According to r2SCAN, Al6TbTh2 [#191] has a volume of 23.0 Å^3/atom. According to optB86b-vdW, Li4O3Rb2 [#139] has a volume of 13.0 Å^3/atom. According to PBE, BiCa5Pt2 [#140] has a volume of 28.7 Å^3/atom. According to PBE, CaCu2 [#74] has a volume of 18.8 Å^3/atom. At the PBE level, Hf2Mo3Re [#166] shows a volume of 17.9 Å^3/atom. At the r2SCAN level, As3Ni3RhTe2 [#160] shows a volume of 18.3 Å^3/atom. According to r2SCAN+rVV10, BrCl6Pb2Tl [#12] has a volume of 28.3 Å^3/atom. According to r2SCAN, In3Pd2Sn [#224] has a volume of 21.9 Å^3/atom.